| Compound | Space group | Case | Method | Remark | Result | measured |
|---|---|---|---|---|---|---|
| kesterite-type Cu₂Se₄SnZn | - | Co_Cu (site 1 of 2), 1 in 8 | HISS | doubtful: the moment doesn't fit the electron count, so bands are partly filled on this k-mesh | calculated largest gap near EF 1.240 eV; calculated E_LUMO − E_HOMO 0.000 eV; M_tot per cell 2.75 μB; maximum spin magnetic moment on a single atom 2.638 μB | undoped Cu2Se4SnZn (I-4): band gap = 1.0 eV (direct) |
| MnNiSTe | R3m | sheet, 3 layers | r2SCAN | doubtful | net spin moment 0.89 μ_B/atom | - |